According to transition-state theory on r2SCAN+rVV10, the reaction [C5H14NSi]* + Hf(NMe2)4 → NMe2* + [C5H14NSi]Hf(NMe2)3* (Hf(NMe2)4 = tetrakis(dimethylamido)hafnium) at a full inhibitor layer of (dimethylamino)trimethylsilane (bound by SiMe3(NMe2) → SiC5H14N* + ½ H2; 2.0 per nm²) on bare W(110) (1.48 nm² cell, gas at 10 Pa) (remark: not checked against measurements; the product can fall back, so it assumes a further step that takes 1 s; with estimated vibrations) has a lg(r$_{net}$ / s⁻¹) per site, competing pathways excluded, T = 150 °C of -26.1, a lg(r$_{net}$ / s⁻¹) per site, competing pathways excluded, T = 250 °C of -22.5 and a lg(r$_{net}$ / s⁻¹) per site, competing pathways excluded, T = 350 °C of -21.0.
At the r2SCAN-D4//ωB97X-D3(BJ) level, the product complex for the gas-phase ligand-exchange reaction WOCl$_4$ + AlI$_3$ → WOCl$_3$I + AlClI$_2$ (multiplicity = 1) (remark: not checked against measurements) shows an enthalpy at 298 K with respect to the infinitely separated reactants of -75.4 kJ mol⁻¹.
At the DFT (r2SCAN) level, interstitial P in CuAl2 (I4/mcm) (remark: not checked against measurements) shows a formation energy above that of the most favorable P site, at the Cu-rich extreme where the formation energy of a native defect falls to zero of 0.82 eV, a formation energy above that of the most favorable P site, at the Al-rich extreme where the formation energy of a native defect falls to zero of 0.71 eV and a formation energy relative to the most stable P site, at the midpoint of the chemical potential range of 0.60 eV.
At the r2SCAN+rVV10//rev-vdW-DF2 level, the reaction Ti(N(CH3)2)2Cl2* + Si* → Ti(N(CH3)2)2Cl* + SiCl* on Si-terminated C54-TiSi2(111) (remark: the same calculation in rev-vdW-DF2 missed its lab check; the surface itself rearranges; the barrier may be too low, as DFT didn't follow the whole path) shows an E$_a$ relative to separately adsorbed reactants of 0.80 eV.
According to r2SCAN+rVV10, H substituting for Se in monoclinic diarsenic triselenide (4e Wyckoff site, 2 As neighbours, mean distance 2.41 Å) has a N$_{unpaired}$ (q = +1) of 0.0, a N$_{unpaired}$ (q = 0) of 1, a N$_{unpaired}$ (q = -1) of 0.0 and a H site-projected magnetic moment inside the PAW augmentation sphere, defect charge 0 of 0.00 μ_B.
According to DFT (r2SCAN), Br substituting for O in ordered Hf$_{0.5}$Zr$_{0.5}$O$_2$ (Cmmm) (site 4g, first coordination shell of 1 Hf and 2 Zr, d$_{avg}$ = 2.10 Å) has a Q$_{Bader}$(Br), q = +1 of -0.61 e.
According to B2GP-PLYP-D3(BJ)//ωB97X-D3(BJ), the gas-phase dissociative ionization e⁻ + HfCpMe2 → HfMe2⁺ + Cp + 2 e⁻ (remark: not checked against measurements) has a thermodynamic threshold (T = 0 K) of 10.91 eV.
According to rev-vdW-DF2 on r2SCAN+rVV10 geometries, the reaction Si-O + HCl → Si-Cl + H-O of one molecule with one Si-O bond in hydrogen-free a-SiOC containing 9 at.% carbon (Si$_{42}$C$_{10}$O$_{64}$ cell) (one bond chosen as representative, 1.63 Å long, coordination 4 O at the attacked Si and 2 Si at the leaving O, angle at that O 134°) (remark: barely checked against measurements; the glass is a bond-switching model; probably about 0.2 eV too low, to judge by coupled cluster on molecules; the attacked bond doesn't fully break) has an E$_{TS}$ (vs. free gas + empty glass) of 1.69 eV and an activation barrier ΔE‡ referenced to the molecule's most stable precursor state at the bond of 0.67 eV.
According to r2SCAN+rVV10, wurtzite AlN with 4.17% Er on the cation sublattice (zero stress, one Al$_{46}$Er$_2$N$_{48}$ special quasirandom structure (SQS)) (remark: this method missed its lab check) has a squared thickness-mode coupling factor k_t² of 7.6 %.
At the scalar-relativistic Hartree-Fock level, the Rb + Sr system (two neutral atoms in free space) (lowest state identified, spin-unrestricted SCF) (remark: unlike r2SCAN's) shows a net unpaired electron count at an internuclear distance of 0.45 Å of 3, a net unpaired electron count at an internuclear distance of 1.1 Å of 5 and a net unpaired electron count at an internuclear distance of 1.2 Å of 5.
According to r2SCAN+rVV10, wurtzite Al0.67Sc0.33N with Gd on 16.7% of the cation sites (stress-free, one quasi-random Al24Sc16Gd8N48 cell, single domain) (remark: not checked against measurements) has a piezoelectric stress coefficient e$_{33}$ of 2.69 C/m², a piezoelectric stress coefficient e$_{31}$ of -0.78 C/m², a piezoelectric stress coefficient e$_{15}$ of -0.28 C/m² and an e$_{31}$,eff of a substrate-clamped thin film of -2.70 C/m².
At the HSE06 on r2SCAN geometries level, an O atom (bonded to 3 Ga; 3.86 Å from the defect) at interstitial H (charge -1; as H on metal; nearest metals In at 1.8 Å, Zn at 2.2 Å, Zn at 2.9 Å, Zn at 2.9 Å and Ga at 3.1 Å) in a-InGaZnO (In:Ga:Zn = 1:3:2) (remark: such values missed their lab check; a learned potential made the glass; usually not the lowest form at this charge; includes a lasting rearrangement of the glass) shows a ¹⁷O quadrupole coupling C_Q (eQV_zz/h) of 5.03 MHz.
According to r2SCAN + spin-orbit coupling + Boltzmann transport with a constant mean free path, Rh$_2$Ge (rhodium germanide) (Pnma) (r²SCAN geometry, b < a < c setting) (remark: the same calculation in r2SCAN missed its lab check) has a Hall carrier density at 295 K from the absolute value of the average Hall coefficient of 5.60 ×10²² cm⁻³ and a Hall mobility per nanometre of carrier mean free path (T = 295 K) of 0.729 cm²/(V s).
At the PBE0-D3(BJ)//ωB97X-D3(BJ) level, the gas-phase dissociation IrCp(C2H4) → Ir(C2H4) + Cp (remark: not checked against measurements) shows a bond cleavage energy at 0 K of 3.89 eV.
At the hybrid DFT (HSE06) level, substitutional Sc in elemental silicon (charge 0, spin 1/2, about Cs symmetry, nucleus: Si with 4 Si at 2.32 to 2.36 Å, 2.32 Å from the atom with the most spin, mean of 2 alike) (remark: sensitive to the k-mesh; rough, as it's sensitive to the k-mesh; the isotropic part lacks core polarization) shows a ²⁹Si principal hyperfine coupling constant (smallest in magnitude) of 1.59 MHz, an intermediate-magnitude principal value of the ²⁹Si hyperfine tensor of 8.25 MHz and a ²⁹Si A-tensor eigenvalue of greatest magnitude of 11.2 MHz.
At the HSE06-D3(BJ)//r2SCAN+rVV10 level, the reaction Cl* + H* → HCl(g) (recombinative desorption) at neighbouring atoms of two dimers in one row (Ge-Cl and Ge-H) on Si$_{0.75}$Ge$_{0.25}$(001)-(2×1) with H background coverage around the reaction site, fully strained to Si (−1.0%) (2.36 nm² simulation cell) (remark: not checked against measurements; one random arrangement of the alloy) shows an overall reaction energy, products separated of 2.45 eV.
According to DFT (r2SCAN), a self-supporting film (orientation (100), thickness 1.83 nm) of zirconium(III) nitride (Fm$\bar{3}$m) (8 monolayers) has a relaxed interlayer distance between layers 1 and 2 from the top of 2.263 Å, a relaxed interlayer distance between layers 2 and 3 from the top of 2.297 Å and a relaxed interlayer distance between layers 3 and 4 from the top of 2.287 Å.
At the r2SCAN+rVV10 level, polar orthorhombic (Pca21) ZrO2 with Sn on 18.8% of the cation sites (stress-free, one quasi-random Zr26Sn6O64 cell, single domain, axis 1 the long one and 3 along the polarization as counted from fluorite) (remark: not checked against measurements; uncertain, as one strain is very soft) shows a d33 of -6.6 pm/V, a d31 of -17.2 pm/V, a d32 of -1.6 pm/V, a d15 of -9.7 pm/V and a d24 of 4.2 pm/V.
At the r2SCAN-D4/SMD//B3LYP-D4 level, Si–O bond cleavage in Si(OH)$_3$-OB(OH)$_3$⁻ (borosilicate glass cluster model) by H$_3$PO$_4$ in aqueous solution (microsolvated by 3 extra waters, 1 mol/L etchant, associative route) (remark: this method missed its lab check; the change with temperature is unreliable) shows a log10 of the pseudo-first-order Eyring rate constant per bond in s⁻¹ at 80 °C and 1 mol/L etchant of 4.2 and a log10 of the pseudo-first-order Eyring rate constant per bond in s⁻¹ at 160 °C and 1 mol/L etchant of 5.1.
According to RPBE//rev-vdW-DF2, CH$_3$C(ads) on Cu(111) (remark: the same calculation in rev-vdW-DF2 missed its lab check) has a formation energy (reference species: CH$_4$(g), H$_2$(g)) of 3.45 eV.
According to PBEsol (partly with r2SCAN force constants) + T-matrix and Boltzmann transport, As in an interstitial position in β-trisilicon tetranitride (P6$_3$/m) (orientation-averaged, 1E20 defects/cm3, defect charge +2 e, 1 unpaired e⁻, free-carrier scattering not included) (remark: the same calculation in r2SCAN missed its lab check on dopants that give free carriers; the defect's scattering is probably a little low; leaves out scattering by the defect's spin or reorientation; this method makes the pure crystal's conductivity far too high; rough, as an atom is too loosely held to be harmonic) has a κ$_{lat}$ at 300 K with defect-induced IFC changes alone (defect mass set to zero) of 107 W/(m·K).
According to r2SCAN+rVV10, W6 cluster on Ti(0001) (lowest-lying isomer found, unreacted with the support) (remark: this method missed its lab check; rests on an intact structure that is metastable against reacting with the surface; the slab's magnetism may be an artefact) has a binding energy per atom relative to isolated adatoms (positive = bound) of 1.19 eV, a single-atom removal energy, referenced to an isolated adatom on the surface of 1.45 eV, an E/atom above the bulk metal of 1.68 eV, a binding energy per atom relative to free atoms (positive = bound) of 6.67 eV, a dissociation energy into adsorbed 4-atom and 2-atom clusters of 1.61 eV and a dissociation energy into adsorbed 3-atom and 3-atom clusters of 1.35 eV.
According to LAK on r2SCAN geometries, an H atom (of a hydroxyl; nearest O at 1.043 and 1.45 Å; its O has Ga at 2.02 Å (which has 3 O), In at 2.19 Å (5 O), In at 2.29 Å (7 O)) at interstitial H (charge -1; as a hydroxyl; nearest metals Ga at 2.4 Å, In at 2.7 Å, In at 2.7 Å, In at 2.8 Å and In at 2.8 Å) in a-InGaZnO (In:Ga:Zn = 2:1:1) (remark: such values missed their lab check, which had only other elements; a learned potential made the glass; metals trap two of the electrons, and in HSE06 such forms are almost never as stable as charge +1) has a nuclear quadrupole coupling constant C_Q of ²H of 0.107 MHz and an EFG asymmetry parameter η of 0.06.
According to r2SCAN on HSE06 geometries, an O-site vacancy neighboring Mg substituting for Si in α-quartz silicon(IV) oxide (P3$_2$21) (charge -1, spin 1/2, about C1 symmetry, nucleus: O with 1 Si at 1.56 Å and 1 Mg at 1.85 Å, 3.99 Å from the atom with the most spin) (remark: in a test radical the isotropic part was over 25% off the all-electron value) has a ¹⁷O isotropic hyperfine coupling constant of -8.57 MHz and an A$_{dip}$(¹⁷O) (A∥ = A$_{iso}$ + 2A_dip) of -1.68 MHz.